First-principles data

According to r2SCAN, the point defect Pt_Pd (site 1 of 3) in Pd3Ni5Ge4 (space group #6) (substitution level 1/6) has a density of states within about 0.4 eV of the Fermi level of 0.476 states/eV per atom.